DFT results

We ran PBE on the (11-20) surface of Rb2SnF6 (P-3m1) (9.3 Å film) and found that its valence band maximum below the vacuum level is 8.1 eV.
When Ge3Si3N8 (C2, monoclinic) is calculated with WC, the theoretical largest energy gap near the Fermi level is 2.980 eV and the theoretical occupied-unoccupied gap is 2.980 eV.
We ran HSEsol on TiGeSi2O8 (Immm, orthorhombic) and found that its theoretical largest energy gap near the Fermi level is 3.402 eV and its theoretical occupied-unoccupied gap is 3.402 eV.
When a sheet of W2MoTe4Se2 is calculated with revTPSS, the valence band maximum below the vacuum level is 4.9 eV.
We ran PBEsol on Fe2Ni (110) (I4/mmm, tetragonal) (6.9 Å thick film) and found that its work function is 4.6 eV.
We ran PBE on a neutral Te vacancy in CdTe (P3m1) (36-atom cell, Cd-rich) (remark: doubtful: it includes the strain energy of another functional's geometry) and found that its formation enthalpy is 1.0 eV.
We ran PBE on WMo6 (C2/m) and found that its theoretical E_gap is 0.0 eV.
When In2SeS (Cm, monoclinic) is calculated with PBE+D3, the theoretical E_gap is 0.5 eV.
We ran r²SCAN+rVV10 on a neutral missing C atom (v_{C}) (site 2 of 2) in 4H-silicon carbide (supercell size: 72 atoms) and found that its theoretical largest energy gap near the Fermi level is 1.269 eV and its theoretical occupied-unoccupied gap is 0.000 eV. In the lab, undoped SiC (4H, P63mc) shows a band gap of 3.25 eV (298 K).
We ran r²SCAN+SOC on a (0001) film of ThCd3 (thickness ≈ 10 Å, Zn substituted for the outermost Cd) (remark: doubtful) and found that its N(E) within ~0.2 eV of EF is 0.530 states/eV per atom.
We ran EAM (force field) on NiCu5 (110) (P4/mmm, tetragonal) (7.1 Å thick film) and found that its surface energy σ is 2.2 J m-2.
When neutral interstitial Cu (Cu_{i}) in wurtzite aluminum arsenide (supercell size: 36 atoms) is calculated with PBE0, the theoretical largest energy gap near the Fermi level is 1.162 eV, the theoretical occupied-unoccupied gap is 1.047 eV, the total spin moment ms of the cell is 1 Bohr magnetons and the largest single-site spin moment (m_max) is 0.160 Bohr magnetons. In the lab, undoped AlAs (phase not stated) shows a band gap of 2.2 eV (at 0 or 4 K).